First-principles data

According to WC, SnGeSi₂O₈ (Pm) has a hole mass (harmonic mean over directions) of 1.390 m_e. At the PBEsol level, a nanosheet of PtSnS₄ shows a hole mass (harmonic mean over directions) of 0.483 m_e. According to r2SCAN+D3(BJ), a nanosheet of ordered WSe₁.₅S₀.₅ (Cm) (1 layer) has a hole mass (harmonic mean over directions) of 0.416 m_e. According to RPBE, AlInGa2S6 (R3) has a hole mass (harmonic mean over directions) of 0.635 m_e. At the PBEsol level, B₆PN₅ (P31m) shows a hole mass (harmonic mean over directions) of 0.663 m_e, a shear modulus (Hill average) of 301.1 GPa, a Young's modulus (Hill average) of 687.2 GPa, a highest zone-centre vibration of the computed cell of 1064 cm⁻¹, an energy of mixing from BN and BP in the P63mc structure of 313.4 meV/atom and a Poisson's ratio (Hill average) of 0.141. According to PBE, CrNa₂O₄ (Cmcm) has a hole mass (harmonic mean over directions) of 3.418 m_e. At the PBE+D3(BJ) level, a nanosheet of Ga₂Te₂ClI (P2/m) (1 layer) shows a hole mass (harmonic mean over directions) of 0.384 m_e. According to r2SCAN+D3(BJ), a nanosheet of In₄TeSeS₂ (Pm) (1 layer) has a hole mass (harmonic mean over directions) of 0.255 m_e. According to LDA, CdPbI₄ (P2/m) (remark: doubtful) has a hole mass (harmonic mean over directions) of 1.143 m_e. At the PBEsol level, PbSn₃Cs₄F₁₂ (Im-3m) shows a hole mass (harmonic mean over directions) of 0.226 m_e. According to PBE, ordered InBr₀.₂₅Cl₀.₇₅ (Cm) has a hole mass (harmonic mean over directions) of 0.452 m_e, a highest zone-centre vibration of the computed cell of 122.1 cm⁻¹ and an energy of mixing from InBr and InCl in the Cmcm structure of 4.103 meV/atom. At the WC level, NbTaTl₆S₄Se₄ (Cmm2) shows a hole mass (harmonic mean over directions) of 0.616 m_e. According to r2SCAN+D3(BJ), SnGeBi₄Te₈ (Cm) (remark: doubtful: the gap is so narrow that the bands may be inverted) has a hole mass (harmonic mean over directions) of 0.422 m_e. At the r2SCAN level, Ge2SiCN4O2 (P1) shows a hole mass (harmonic mean over directions) of 1.624 m_e. According to PBE+D3(BJ), Cd2GeSiO6 (R3) (remark: doubtful) has a hole mass (harmonic mean over directions) of 2.432 m_e. At the LDA level, ZnSn₃O₄ (Pmm2) shows a hole mass (harmonic mean over directions) of 0.592 m_e. At the PBE level, GaAl₃In₂N₆ (P1) shows a hole mass (harmonic mean over directions) of 0.543 m_e. At the LDA level, a sheet of WS2 (P63/mmc) (2 layers) shows a hole mass (harmonic mean over directions) of 0.891 m_e. At the PBE+D3(BJ) level, SnAl₄GeSi₂O₁₄ (Cm) (remark: doubtful) shows a hole mass (harmonic mean over directions) of 2.587 m_e. At the LDA level, ordered Sn₀.₂₅Si₀.₇₅O₂ (C2/m) shows a hole mass (harmonic mean over directions) of 1.320 m_e. At the AM05 level, ScGaAl6N8 (F-43m) (remark: doubtful) shows a hole mass (harmonic mean over directions) of 3.040 m_e. At the WC level, Ca₆N₂SbAs (Fm-3m) shows a hole mass (harmonic mean over directions) of 0.170 m_e, a shear modulus (Hill average) of 56.22 GPa, a Young's modulus (Hill average) of 130.9 GPa and an energy of mixing from Ca3NSb and Ca3NAs in the Pm-3m structure of 4.628 meV/atom. According to r2SCAN, Zn3CdO4 (P-43m) has a hole mass (harmonic mean over directions) of 0.377 m_e. At the rSCAN level, Cu3TaSeS3 (R3m) shows a hole mass (harmonic mean over directions) of 0.752 m_e.